First-principles data

Calculations on the reaction N2H4* → 2 NH2* on Ru(0001) precovered with 1.3 dmbd per nm² (1.59 nm² cell, dmbd: 2,3-dimethylbutadiene) with rev-vdW-DF2 (remark: this method missed its lab check on clean surfaces' barriers; the clean surface's cell may differ in width) yield a transition-state energy relative to that on the clean surface, both referenced to the gas phase of 0.33 eV.